Q: What does ωB97X-D3(BJ) give for the product complex of the gas-phase reaction Ru(cyclo[CHCHCHCHN])(EtCp) + Si(O)(OSiH3)3 → Ru(cyclo[C(CHCH3)CHCHCHCH])(cyclo[CHCHCHCHN]) + Si(OH)(OSiH3)3 (doublet; second reactant: a molecular model of a non-bridging oxygen, which is an Si-O radical; surface modeled: silica)?
A: The C-H bond length (bond that breaks during the reaction) is 4.56 Å, the MBO(C–H) for the bond broken during the reaction is 0.00, the d(O–H) for the bond formed by the reaction is 1.00 Å and the oxygen-hydrogen bond order from Mayer analysis for the bond that the reaction forms is 0.90.

Task: estimate the PBEsol on rescaled r2SCAN geometries result for a freestanding [100]-oriented nanowire, 1.02 nm in diameter, of TiSi in Pnma (36 atoms per repeat, as Ti18Si18, 300 K, current along the wire) (remark: not checked against measurements; functionals differ widely on its moments).
Answer: ballistic conductance 1.62 G₀, Sharvin conductance per unit area 0.156 ×10¹⁵ S/m², ballistic conductance per area normalized to the bulk value 0.614 and (σ/τ)/(σ/τ)_bulk at equal constant τ 0.159

Q: What does HSE06 give for interstitial Ru in α-Al2O3 in R-3c (charge 0, spin 1, about S6 symmetry, nucleus: O with 4 Al at 1.86 to 2.13 Å and 1 Ru at 2.22 Å, 2.22 Å from the atom with the most spin, mean of 6 alike) (remark: the ground state is unsure)?
A: The a_iso(¹⁷O) is -35.9 MHz, the uniaxial hyperfine constant b of the oxygen-17 nucleus (A∥ = a + 2b) is -5.75 MHz, the ¹⁷O quadrupole coupling constant is -1.44 MHz, the quadrupolar asymmetry parameter ηQ is 0.81, the ∫(ρ↑ − ρ↓) dV over the atom's Voronoi cell is 0.066 electrons and the s-projected spin magnetization within the atom's PAW sphere is 0.008 electrons.

Task: estimate the r2SCAN ΔSCF on r2SCAN+rVV10 geometries result for an O atom (in MoO2; bonded to Mo, and to Hf of the surface) of the adsorbed product of the step O-H* + O-MoO2Cl* → (O)2MoO2* + HCl (earlier: MoO2Cl2 binds at O-H and loses Cl as HCl) on hydroxyl-covered monoclinic HfO₂(1̄11) with OH densities of 2.3 nm⁻² (terminal) and 2.3 nm⁻² (bridging) (coverage 0.76 per nm²) (remark: its lab check passed, but had no case like this; the product may have lower forms).
Answer: O 1s BE (vs. E_vac of the adsorbate-free surface, one-point calibration to experiment) 535.27 eV, oxygen 1s core-electron binding energy shift (ΔCEBE) from the same level in the substrate 0.07 eV, initial-state O 1s chemical shift referenced to the substrate signal 0.11 eV and screening component of the substrate-referenced oxygen 1s binding-energy shift -0.04 eV

Q: What does transition-state theory on r2SCAN+rVV10 give for the reaction Se-Se + HBr → Se-Br + H-Se of one molecule with one Se-Se bond in amorphous-phase GeSe₂ (at one 2.36 Å bond picked as typical, with the attacked Se bonded to 1 Ge and 1 Se, and the leaving Se to 1 Se and 1 Ge at an angle of 101° to the bond) (remark: not checked against measurements; a learned potential made the glass; other bonds change too; no tunnelling or back reaction)?
A: The log10 of the attempt frequency in s⁻¹ at 25 °C, including the zero-point energy factor is 12.2, the base-10 logarithm of the unimolecular rate constant in s⁻¹ for reaction of the pre-reactive complex at 400 °C is 2.3, the base-10 logarithm of the per-bond reaction rate in s⁻¹ under equilibrium with the gas phase (p = 1 bar, T = 400 °C) is -3.0, the log10 of the attempt frequency in s⁻¹ at 400 °C, including the zero-point energy factor is 12.0, the base-10 logarithm of the unimolecular rate constant in s⁻¹ for reaction of the pre-reactive complex at 900 °C is 6.4 and the base-10 logarithm of the per-bond reaction rate in s⁻¹ under equilibrium with the gas phase (p = 1 bar, T = 900 °C) is 0.6.

Task: estimate the r²SCAN result for an additional C atom in a-Ru₈₀P₂₀ (in one cell, at the most stable site, with nearby atoms Ru 2.06, Ru 2.07, Ru 2.07, Ru 2.11, Ru 2.19, Ru 2.20 Å away, without zero-point energy) (remark: not checked against measurements; a learned potential made the glass).
Answer: E_sol per atom at the most stable site, diamond reference 0.37 eV

Task: estimate the HSE06 on r2SCAN geometries result for an O atom (bonded to 2 In and 2 Zn; 3.15 Å from the defect) at interstitial H (charge -1; as H on metal; nearest metals In at 1.8 Å, In at 1.9 Å, Zn at 2.9 Å, In at 3.0 Å and In at 3.2 Å) in a-InZnO (In:Zn = 2:1) (remark: such values missed their lab check; a learned potential made the glass; usually not the lowest form at this charge).
Answer: ¹⁷O quadrupolar coupling constant C_Q -2.43 MHz

Q: What does r2SCAN+rVV10 give for the band of the antisymmetric Si-O stretch of O bonded to two Si (one mode per cell) at the reacting site after the step O-H* + SiH3(NiPr2) → O-SiH3* + HNiPr2 on a-SiO₂ (4.1 OH/nm²) (1.5 nm² cell) (remark: such values missed their lab check in r2SCAN+rVV10; one small patch, and a learned potential made the glass; the product may have lower forms)?
A: The harmonic frequency is 1121 cm-1 and the harmonic frequency ω of the deuterated analog (D for H) is 1112 cm-1.

Q: What does DD-RSH-CAM give for Fe incorporated on the Y sublattice in YAG (Y₃Al₅O₁₂) (remark: less sure for a partly filled d or f shell; the carriers may be the host's own; a charge may not be stable; the host's gap may be too wide; this method missed its lab check)?
A: The (3+/2+) defect level above the top of the valence band is 0.66 eV, the (3+/2+) defect level below the bottom of the conduction band is 7.42 eV, the (2+/+) defect level above the top of the valence band is 1.70 eV and the (2+/+) defect level below the bottom of the conduction band is 6.37 eV.

Q: What does rev-vdW-DF2 give for AlH2F adsorbed on Al-terminated Ni2Al3(10-11) (remark: this method missed its lab check on binding energies)?
A: The ΔG_ads (harmonic approximation, 200 °C, 10 Pa) is -1.00 eV, the ΔG_ads (harmonic approximation, 300 °C, 10 Pa) is -0.74 eV and the ΔG_ads (harmonic approximation, 400 °C, 10 Pa) is -0.49 eV.

Task: estimate the HSE06 ΔSCF on r2SCAN+rVV10 geometries result for a surface Al atom (bonded to 3 N, and to C of the adsorbate; 1.8 Å below the adsorbate-free surface's top heavy atom) beside reacted GaMe3 (split into C2H6Ga (on Al and F) and CH3 (on Al)) on F-covered AlN(0001) (3 F per 4 topmost Al) (coverage 1.00 per nm²) (remark: its lab check passed, but had no case like this; the slab has an unscreened polarization field; the slab's own field lowers the top's lines by roughly 0.55 eV against the substrate's; its calibration, in a metal, may not carry over; other products may be lower).
Answer: Al 2p3/2 BE (vs. E_vac of the adsorbate-free surface, one-point calibration to experiment) 80.56 eV

Q: What does PBEsol on HSE06 geometries give for an O vacancy with added 2 H (charge +4; 0.7 Å into the amorphous HfO2 from the interface; nearest its centre are O at 0.4 Å, H at 0.7 Å and Zn at 2.0 Å) in a stack of bilayer of a-HfO₂ on top of a-In₃GaZn₂O₈ (remark: atoms' shifts narrowly missed their lab check; one small model of the interface; includes a wider rearrangement of the stack; the passivant doesn't stay bonded at the defect)?
A: The initial-state O 1s BE with the defect minus that without it, for one atom 3.9 Å from the defect center is 0.57 eV, the initial-state Zn 2p BE with the defect minus that without it, for one atom 4.0 Å from the defect center is 0.67 eV, the initial-state O 1s BE with the defect minus that without it, for one atom 4.0 Å from the defect center is 0.51 eV, the initial-state O 1s BE with the defect minus that without it, for one atom 4.1 Å from the defect center is 0.62 eV, the initial-state Zn 2p BE with the defect minus that without it, for one atom 4.5 Å from the defect center is 0.37 eV and the initial-state Hf 4f BE with the defect minus that without it, for one atom 5.0 Å from the defect center is 0.62 eV.

Task: estimate the HSE06 + one-dimensional multiphonon theory result for Al incorporated on the Ga sublattice adjacent to a native O interstitial in InGaZnO₄ in P2/m (with its cations ordered, net spin 1 μB at charge +1 and 0 μB at charge 0) (remark: from an extrapolated curve; such values missed their lab check badly, and real capture can be far faster).
Answer: direct MPE hole capture cross section at 300 K (initial charge 0) 1.6e-16 cm², direct MPE hole capture cross section at 150 K (initial charge 0) 1.4e-16 cm², direct MPE hole capture cross section at 450 K (initial charge 0) 1.8e-16 cm², direct multiphonon hole capture coefficient at 300 K for the defect in charge state 0 1.3e-09 cm³/s and local Arrhenius activation energy of the cross-section for capturing a hole at charge 0, near 300 K 0.01 eV

Q: What does HISS give for interstitial Cl in amorphous Ga2O3 (Fermi level at the conduction band minimum, against ½Cl2) (remark: a learned potential made the glass; not checked against measurements)?
A: The standard deviation of the formation energy over sites, charge state -1 is 0.39 eV.

Task: estimate the LAK on r2SCAN geometries result for an In atom (bonded to 5 O; 2.48 Å from the defect) at an O vacancy holding one H (charge -1; as H on metal; the missing O was bonded to 4 In; nearest metals In at 2.0 Å, In at 2.0 Å, In at 2.5 Å, In at 2.5 Å and Zn at 3.4 Å) in amorphous In-Ga-Zn oxide (In:Ga:Zn = 10:1:1) (remark: such values missed their lab check, which had only other elements; a learned potential made the glass; it may ionize in a larger cell; metals trap two of the electrons, and in HSE06 such forms are almost never as stable as charge +1).
Answer: ¹¹⁵In quadrupole coupling C_Q (eQV_zz/h) -351 MHz

Q: What does r²SCAN give for Pd at the Ir/TiN coincidence phase boundary with (111) planes facing each other and Ti-terminated TiN (one solute atom per 1.02 nm², matched at 16:13 surface cells, rotated by 13.9°, TiN strained by 0.8% and 0.8%) (remark: this method missed its lab check; an idealized interface, with no sites tried inside the TiN; the conductor would break within itself first)?
A: The Rice-Wang embrittlement energy per solute atom, signed negative for embrittlers and positive for cohesion enhancers, solute ending up on the Ir fracture surface is -0.31 eV and the change in work of separation per unit area (solute on the Ir fracture surface) is -0.05 J/m2.

Task: estimate the r²SCAN result for a Mn interstitial in ScAl₇N₈ in Cm (an ordered alloy).
Answer: closest manganese–nitrogen distance, charge state +4 1.80 Å, closest manganese–nitrogen distance, charge state +3 1.85 Å, closest manganese–nitrogen distance, charge state +2 1.98 Å, closest manganese–nitrogen distance, charge state +1 2.03 Å and closest manganese–nitrogen distance, charge state -1 1.91 Å

Q: What does r²SCAN give for a Zn atom (bonded to 4 O; 2.53 Å from the defect) at interstitial H (charge -1; as a hydroxyl; nearest metals Zn at 2.5 Å, Zn at 2.7 Å, Zn at 2.8 Å, Zn at 2.8 Å and Ga at 3.0 Å) in amorphous In-Ga-Zn oxide (In:Ga:Zn = 1:1:4) (remark: not checked against measurements; a learned potential made the glass; metals trap two of the electrons, and in HSE06 such forms are almost never as stable as charge +1; without the cell's charged background, about 0.2 eV higher per unit of positive charge; with the core hole its sign may differ)?
A: The initial-state Zn 1s core-level binding energy shift relative to the Zn average in the defect-free film is 0.38 eV and the defect-induced initial-state shift in the Zn 1s binding energy of the same atom is 0.48 eV.

Task: estimate the harmonic transition-state theory on r2SCAN+rVV10//rev-vdW-DF2 result for the reaction Rh(C2H4)2(acac)* → Rh(C2H4)2* + acac* on Rh(211) precovered with 11.2 H per nm² (1.78 nm² cell, acac: acetylacetonate) (remark: the same calculation in rev-vdW-DF2 missed its lab check on clean surfaces' barriers; the slab's lower magnetic state isn't used; may be too fast, as any rise to the separated fragments isn't counted).
Answer: log10 of the forward rate constant in s⁻¹ at 200 °C 8.3, log10 of the forward rate constant in s⁻¹ at 300 °C 9.4, log10 of the forward rate constant in s⁻¹ at 400 °C 10.1 and log10(reaction probability per collision from the gas) at 300 °C, site blocking by the layer ignored 0.0

Task: estimate the PBE0-D3(BJ)/SMD//B3LYP-D4 result for aqueous-phase Ge–Si bond scission by HF + H₃O⁺ in the SiGe model cluster GeH(OH)₂-SiH₃ (3 further explicit waters, etchant at 1 mol/L, its parts already together, associative path) (remark: this method missed its lab check; the change with temperature is unreliable; ωB97M-V's barriers for Ge and SiGe are far above those from measured etch rates).
Answer: log₁₀(k_TST/s⁻¹) per bond (80 °C, [preassociated etchant] = 1 M) -13.6

Task: estimate the RPBE on r2SCAN geometries result for Pd migration by the vacancy mechanism in IrAl in Pm-3m (on Ir's site, paired with a vacancy of Ir) (remark: not checked against measurements; an upper bound; activation energies built on it missed their lab check).
Answer: migration energy for three-dimensional diffusion 4.28 eV and energy of the highest solute–vacancy exchange transition state above the lowest-energy solute–vacancy pair 2.63 eV

Task: estimate the r2SCAN+rVV10 on rev-vdW-DF2 geometries result for an ordered monolayer of the thiol C4H10S (R-SH → RS* + H*, R = butyl, H* on a surface anion) on bare tetragonal SrTiO3(001), TiO2-ended (3.3 molecules per nm², 1 per cell) (remark: this kind of calculation missed its lab check; such changes were mostly too negative).
Answer: coating-induced vacuum level shift without band bending 0.42 eV

Task: estimate the RPBE on r2SCAN geometries result for Y incorporated on the Nb sublattice in Nb₄N₃ in I4/mmm (the lowest of the inequivalent sites, rich limits set by the pure elements or spontaneous vacancies, ignoring other compounds) (remark: not checked against measurements).
Answer: heat of solution of bulk yttrium at the Nb-rich limit -0.45 eV and heat of solution of bulk yttrium at the N-rich limit -1.82 eV

Q: What does PBEsol on HSE06 geometries give for a substitutional Be dopant in C in Fd3̄m (charge 0, spin 1, about Cs symmetry, nucleus: C with 3 C at 1.50 to 1.52 Å and 1 Be at 1.61 Å, 2.74 Å from the atom with the most spin)?
A: The isotropic HFCC for ¹³C is 3.93 MHz, the dipolar part of the ¹³C hyperfine interaction, (A∥ − A_iso)/2 is 4.02 MHz and the ∫(ρ↑ − ρ↓) dV over the atom's Voronoi cell is 0.070 electrons.